SrVF6 [R-3m] was studied in SevenNet-l3i5 (machine-learned potential), where its elastic constant C11 equals 65.41 GPa, its elastic constant C12 equals 65.67 GPa, its elastic constant C13 equals 38.82 GPa, its elastic constant C33 equals 110.5 GPa and its elastic constant C44 equals 3.97 GPa.
magnesium scandium sulfide [R-3m] was studied in rev-vdW-DF2, where its elastic constant C11 equals 71.84 GPa, its elastic constant C12 equals 42.97 GPa, its elastic constant C13 equals 39.55 GPa, its elastic constant C33 equals 23.18 GPa and its elastic constant C44 equals 10.05 GPa.
Within MACE-MPA-0+D3(BJ) (machine-learned potential), AgCN [R3m] is found to have an elastic constant C11 of 8.00 GPa, an elastic constant C12 of 7.49 GPa, an elastic constant C13 of 13.56 GPa, an elastic constant C33 of 395.0 GPa and an elastic constant C44 of -2.28 GPa.
Mn2Rh3Ge [P6_3/mmc] (with the lattice vectors of Mn2Co3Ge) was studied in PET-OMat-S (machine-learned potential), where its elastic constant C11 equals 387.7 GPa, its elastic constant C12 equals 26.42 GPa, its elastic constant C13 equals -12.57 GPa, its elastic constant C33 equals 194.4 GPa and its elastic constant C44 equals -40.90 GPa.